First-principles data

At the DD-PBE0 level, orthorhombic Li2H4O2BrI (Pmm2, No. 25) shows a theoretical bandgap of 6.28 eV.